Calculated properties

PBEsol run on Ti3Ga4 (space group Immm), on the lattice of Zr3Ga4 finished: DOS within ~0.2 eV of EF = 0.708 states/eV per atom
HISS run on Mo₄Cu₃ (space group No. 69), under uniaxial strain of +3.6% in the [001] direction finished: DOS within ~0.2 eV of EF = 0.562 states/eV per atom
r²SCAN run on NbAl6 (space group C2/m) finished: DOS within ~0.2 eV of EF = 0.457 states/eV per atom
PBEsol run on Sn5Ge2C3 (space group R3m) finished: DOS within ~0.2 eV of EF = 0.221 states/eV per atom
MS-PBEl run on CsRbRhCl4Br2 (space group I-4m2) finished: DOS within ~0.2 eV of EF = 0.661 states/eV per atom, near-EF spin polarization = -86.52 %, maximum spin magnetic moment on a single atom = 0.553 μ_B
HSE06 run on PtAu4Cu3 (space group Pmmm), on the lattice of NiAu4Cu3 finished: DOS within ~0.2 eV of EF = 0.249 states/eV per atom
LDA+SOC run on Ag3In2 (space group P-3m1) finished: DOS within ~0.2 eV of EF = 0.268 states/eV per atom
r²SCAN run on Ti₃NbMn₄ (space group No. 47), strained +4.5% in shear between [010] and [100] finished: DOS within ~0.2 eV of EF = 0.955 states/eV per atom, strain energy per atom = 4.696 meV atom⁻¹, shear stress component = 2.529 GPa